First-principles data

| compound | space group | case | functional | remark | electron work function [eV] |
|---|---|---|---|---|---|
| WSi2 | - | (0001) film, approx. thickness 9 Å, As instead of the outermost Si | RPBE | - | 4.04 |
| Al2Ti | I4_1/amd | (001) surface plane, 12.0-Å-thick slab | DFT (LDA) | - | 4.48 |
| W3NbS8 | Cm | sheet, 2L | DFT (LDA) | - | 5.98 |
| Sn4Ni3 | C2/m | (110) surface plane, 11.4-Å-thick slab | DFT-r2SCAN | - | 4.53 |
| NiPdGeSi | Pmn2_1 | (010) surface plane, 5.7-Å-thick slab | DFT-r2SCAN | - | 4.84 |
| FeNi3 | - | (111) film, approx. thickness 8 Å, Pt instead of the outermost Ni | optB88-vdW | - | 5.63 |
| α-MoB2 | - | (11-20) surface plane, 13.6-Å-thick slab | DFT (LDA) | - | 5.53 |
| VWS4 | C2/m | sheet, layer count 1 | PBE+rVV10L | - | 5.86 |
| Sn2Ni2TiHf | Pmn2_1 | (110) surface plane, 7.6-Å-thick slab | DFT-PBE | - | 4.00 |
| FeCo | Cmmm | (010) surface plane, 15.9-Å-thick slab | DFT-PBEsol | - | 5.07 |
| Ta2C | - | (10-10) film, approx. thickness 8 Å, V instead of the outermost Ta | DFT-PBEsol | - | 3.43 |
| WGeSi | I4mm | (110) surface, 9.2 Å film | DFT-PBE | - | 4.36 |
| NiAs2 | C2/c | (001) surface, 5.2 Å film | DFT-PBE | - | 4.87 |
| Al4Ti | - | (100) film, ~11 Å slab cut parallel to {210} of the cubic parent structure, with Ag occupying the outermost Al sites | DFT-PBEsol | - | 4.46 |
| TiOCl | Pmmn | sheet, 2L | r2SCAN+rVV10 | doubtful | 5.12 |
| Nb2TeSSe2 | - | sheet | DFT-r2SCAN | doubtful | 5.04 |
| Tl3Th | Pm-3m | (111) surface plane, 11.0-Å-thick slab | optB86b-vdW | - | 3.88 |
| Ga2BaLi2 | I4/mmm | (100) surface plane, 9.9-Å-thick slab | rSCAN | - | 2.84 |
| CoAuSi2 | Pmc21 | (010) surface, 18.1 Å film | DFT-PBE | - | 4.35 |
| Al2CuS4 | - | neutral copper vacancy defect (Vac_Cu) in a sheet, calculated in a cell of 28 atoms | DFT-PBEsol | doubtful: a reported test of magnetic order or of stability may not show what is said of it | 5.35 |
| InMo3Se3 | P6_3/m | (0001) surface plane, 9.0-Å-thick slab | DFT-PBEsol | - | 4.47 |
| BiInCuZr | P4/nmm | (100) surface plane, 6.3-Å-thick slab | WC | - | 4.08 |
| PtZrSi | Pnma | (001) surface plane, 11.4-Å-thick slab | PW91 | - | 3.56 |
| B20-type RhGe | - | (001) surface plane, 7.3-Å-thick slab | DFT-PBEsol | - | 4.61 |